When the (001) facet of tetragonal ZnMg₂O₃ [I4/mmm, tetragonal] (6.3 Å film) is calculated with r2SCAN (remark: doubtful: it includes the strain energy of another functional's geometry), the surface energy γ is 1.08 J/m².